Crystal  Theory  Binding energy per unit area [meV Å⁻²]  Interlayer spacing [angstrom]  Interface dipole [eV]
PbO/PdS2 bilayer  r2SCAN+rVV10  13.7  3.38  -0.224